Calculated properties

Formula	System	Method	Remark	Result
the aqueous cleavage of the Si-O bond of Si(OH)3-OSiH3 (a cluster model of SiO2) by HCl	3 further explicit waters, etchant at 1 mol/L, its parts already together, associative path	ωB97M-V/SMD//B3LYP-D4	this method missed its lab check; a structure keeps a stray imaginary mode	relative electronic energy of the adduct intermediate (separated reactants set to zero) 19.9 kJ mol⁻¹
HBr-mediated In–O bond scission in the In2O3 model cluster In(OH)2(H2O)-OIn(OH)2(H2O) in water	3 further explicit waters, etchant at 1 mol/L, its parts already together, a path on which the metal first binds the new group	ωB97M-V/SMD//B3LYP-D4	this method missed its lab check; a structure keeps a stray imaginary mode; includes the metal's uptake of water; the metal may hold too few waters; forms with a further bridge, which can be much lower, were left out	ΔEel of the intermediate vs. separated reactants (scissile bond intact, new non-aqua ligand on the metal) -187.4 kJ mol⁻¹